Calculated properties

SnPt₂Cr (space group Fm3̄m) / HLE17 (remark: not the ground state) / electronic density of states near the Fermi level (within about 0.2 eV) 0.419 states/eV per atom / Fermi velocity averaged over the Fermi surface 8.507 10⁵ m/s / spin polarisation near the Fermi level 11.13 % / max. atomic spin moment m_s 4.063 Bohr magnetons
InLa₆Ge₂ (space group P6̄2m) / r2SCAN / electronic density of states near the Fermi level (within about 0.2 eV) 0.916 states/eV per atom
TaHf₂S₂Se₄ (space group P3m1), -0.8% uniaxial strain parallel to [0001] / vdW-DF-C09 / electronic density of states near the Fermi level (within about 0.2 eV) 0.308 states/eV per atom
Ca2Au6In (space group Fm-3m) / MS2 / electronic density of states near the Fermi level (within about 0.2 eV) 0.267 states/eV per atom